Simulation summary

compound & space group & case & theory & formation energy [eV] \\
\hline
GeSi$_2$N$_4$ & Cc, #9 & neutral native nitrogen interstitial (N$_{i}$), 28-atom cell, from the pure elements & SevenNet-l3i5 (machine-learned potential) & 3.64 \\